[DD-PBE0 on HSE06 geometries] alpha-GaN, Sc_Ga–N_i pair, charge 0, spin 1/2, about C1 symmetry, nucleus: Ga with 4 N at 1.93 to 1.96 Å, 4.48 Å from the atom with the most spin (remark: the isotropic part lacks core polarization): gallium-69 contact hyperfine constant = 9.91 MHz, b(⁶⁹Ga) (axial hf term, A∥ = a + 2b) = 1.60 MHz